Calculated properties

[LDA] CsCl-type AlIr (remark: doubtful): mean density of states in a window of roughly ±0.2 eV centred on EF = 0.233 states/eV per atom, average Fermi velocity = 4.055 10⁵ m/s
[r²SCAN] MoSi6W2 (C222), +2.4% (100) biaxial strain: lowest zone-center optical phonon frequency (negative if imaginary) = 146.7 cm-1
[GGA-PBEsol] LiInTa2N4 (I-4m2): D_calc = 10.62 g cm⁻³, mean nearest-neighbour distance = 2.176 Å, a-axis length = 4.351 Å, c = 8.914 Å, avg. NN distance at the In site (6 neighbors) = 2.207 Å
[LDA] CZr (Fm-3m), at the lattice parameters of TaC: mean density of states in a window of roughly ±0.2 eV centred on EF = 0.137 states/eV per atom
[LDA] w-BN (P63mc), -2.4% uniaxial strain along [1-100]: hole eff. mass (directional harmonic avg.) = 0.694 m_e, strain energy = 10.32 meV per atom, stress along the uniaxial loading direction (positive for tension) = -24.27 GPa
[HSE] BCGaO, 2D sheet (remark: doubtful): electron affinity χ = 4.09 eV
[SCAN] W2SSe3 (C2/m), +4.5% shear strain between [010] and [100] (remark: doubtful): electron effective mass = 0.51 m_e
[HSE] anatase-type O2Sn: theoretical lowest direct bandgap = 3.269 eV [observed: O2Sn (rutile, P42/mnm): band gap 3.5 eV]
[RPBE] CaO6Ru2Sr (I-42m): mean density of states in a window of roughly ±0.2 eV centred on EF = 0.440 states/eV per atom, spin polarisation in the vicinity of the Fermi level = -51.35 %, largest local spin magnetic moment μ_spin = 1.364 Bohr magnetons
[GGA-PBEsol] AlNTi2 MAX phase, -0.5% (10-10) biaxial strain: cell volume per atom = 12.8 Å^3/atom
[revPBE] AgCLiS3 (Cc): ΔEf = -0.26 eV/atom
[r2SCAN+rVV10] ReS8V2W (Pmm2), at the lattice parameters of WMo2ReS8: mean density of states in a window of roughly ±0.4 eV centred on EF = 0.261 states/eV per atom
[GGA-PBE] AlInN4Sc2 (I4/mmm): electron effective mass = 0.31 m_e
[GW (G₀W₀@PBE)] HgO (P3_221), uniaxial [1-100] strain of +1.5%: theoretical lowest direct bandgap = 2.323 eV
[WC] gamma AlTi, at the lattice parameters of TiGa (remark: without LO-TO splitting): highest-frequency Γ mode without LO–TO splitting = 344 cm-1
[GGA-PBEsol] I2KLiO8 (R-3m), pressurized to 5 GPa: cell volume per atom = 13.7 Å^3/atom